Simulation summary

antiperovskite BiCa$_{3}$N (Pm$\bar{3}$m), Ca monovacancy, under the most favorable growth conditions for the defect
functional: r²SCAN with HSE06 band edges
formation energy with the Fermi level at midgap: 1.31 eV

Al$_{4}$CaS$_{7}$ (Pmn2$_{1}$), Tb atom occupying a Ca lattice site, under the most favorable growth conditions for the defect
functional: r²SCAN with HSE06 band edges
formation energy with the Fermi level at midgap: 0.21 eV

Cu$_{2}$GaInS$_{4}$ (I$\bar{4}$), Mg atom occupying an In lattice site, under the most favorable growth conditions for the defect
functional: r²SCAN with HSE06 band edges
formation energy with the Fermi level at midgap: 0.12 eV

Ag2GeS3 (Cmc21), S vacancy, site 8b at 0.16 0.2 0.39, in the growth that favours it most
functional: r²SCAN with HSE06 band edges
remark: further charges may be stable
formation energy with the Fermi level at midgap: 0.84 eV

Cu3AsS4 (Pmn21), interstitial S, in the growth that favours it most
functional: r²SCAN with HSE06 band edges
remark: further charges may be stable
formation energy with the Fermi level at midgap: 2.11 eV

Al$_{2}$Ca$_{5}$Sb$_{6}$ (Pbam), Te atom occupying a Sb lattice site, 4h site at (0.16, 0.09, 0.5), under the most favorable growth conditions for the defect
functional: r²SCAN+rVV10 with HSE06 band edges
remark: further charges may be stable
formation energy with the Fermi level at midgap: 0.75 eV

La$_{2}$MgTe$_{5}$Zn (Cmc2$_{1}$), La on the Zn site, under the most favorable growth conditions for the defect
functional: r²SCAN+rVV10 with HSE06 band edges
remark: further charges may be stable
formation energy with the Fermi level at midgap: 1.56 eV

O$_{3}$PbRb$_{2}$ (Pnma), Cr atom occupying a Pb lattice site, under the most favorable growth conditions for the defect
functional: r²SCAN with HSE06 band edges
remark: further charges may be stable
formation energy with the Fermi level at midgap: 1.02 eV

ordered In$_{0.5}$Al$_{0.5}$N (Pna2$_{1}$), N on the In site, assuming phase equilibrium with the bulk decomposition products
functional: r²SCAN with HSE06 band edges
formation energy with the Fermi level at midgap: 6.78 eV

Ag2MgGeO4 (I-4), O vacancy, in equilibrium with the phases into which the crystal would decompose
functional: r²SCAN with HSE06 band edges
remark: further charges may be stable
formation energy with the Fermi level at midgap: 2.70 eV

lutetium tantalate (LuTaO$_{4}$) (I4$_{1}$/a), interstitial H, under the most favorable growth conditions for the defect
functional: r²SCAN with HSE06 band edges
formation energy with the Fermi level at midgap: 1.29 eV

AgAlGe$_{2}$O$_{6}$ (C2/c), interstitial H, assuming phase equilibrium with the bulk decomposition products
functional: r²SCAN with HSE06 band edges
formation energy with the Fermi level at midgap: 1.12 eV

hafnium oxide (HfO$_{2}$) (Pca2$_{1}$), interstitial Mn, under the most favorable growth conditions for the defect
functional: r²SCAN with HSE06 band edges
remark: further charges may be stable
formation energy with the Fermi level at midgap: 3.19 eV

half-Heusler CoSnTa, Ta monovacancy, under the most favorable growth conditions for the defect
functional: r²SCAN with HSE06 band edges
formation energy with the Fermi level at midgap: 3.06 eV

Sr7Zr(BO3)6 (R-3), Cr on Zr's site, in the growth that favours it most
functional: r²SCAN with HSE06 band edges
formation energy with the Fermi level at midgap: -0.26 eV

CsLiSO4 (Pnma), F on O's site, site 4c at 0.04 0.25 0.58, in the growth that favours it most
functional: r²SCAN with HSE06 band edges
remark: The perfect crystal gains by a distortion that a defect or a carrier set off in another calculation, so it is probably unstable at 0 K, and these numbers are for the undistorted form
formation energy with the Fermi level at midgap: 1.49 eV

S$_{2}$Sb$_{2}$Se (Pnma), Se monovacancy, under the most favorable growth conditions for the defect
functional: r²SCAN+rVV10 with HSE06 band edges
remark: further charges may be stable; By its imaginary polar vibration the perfect crystal would distort at 0 K, and these numbers are for the undistorted form
formation energy with the Fermi level at midgap: 0.93 eV

α-lithium orthoborate, Zn atom occupying a Li lattice site, 4e site, x = 0.22, y = 0.02, z = 0.89, in the growth limit that most favours the defect
functional: r²SCAN with HSE06 band edges
formation energy with the Fermi level at midgap: 1.18 eV

lithium metagermanate (Li$_{2}$GeO$_{3}$) (Cmc2$_{1}$), C atom occupying an O lattice site, 4a site (0, 0.37, 0.86), most favorable growth conditions for the defect
functional: r²SCAN with HSE06 band edges
remark: further charges may be stable
formation energy with the Fermi level at midgap: 4.58 eV

Na2PtH6 (Fm-3m), interstitial Pt, in equilibrium with the phases into which the crystal would decompose
functional: r²SCAN with HSE06 band edges
formation energy with the Fermi level at midgap: 1.41 eV

Zr3SiO8 (I-42m), interstitial H, in the growth that favours it most
functional: r²SCAN with HSE06 band edges
formation energy with the Fermi level at midgap: 1.13 eV

MgZn3Se4 (P-43m), Li on Zn's site, in the growth that favours it most
functional: r²SCAN with HSE06 band edges
remark: further charges may be stable
formation energy with the Fermi level at midgap: 0.07 eV

Al$_{2}$CS (I$\bar{4}$2d), N atom occupying a S lattice site, under the most favorable growth conditions for the defect
functional: r²SCAN with HSE06 band edges
remark: further charges may be stable
formation energy with the Fermi level at midgap: 2.31 eV

CdHg$_{2}$MgTe$_{4}$ (I$\bar{4}$2m), Cd on the Mg site, under the most favorable growth conditions for the defect
functional: r²SCAN+rVV10 with HSE06 band edges
formation energy with the Fermi level at midgap: -0.03 eV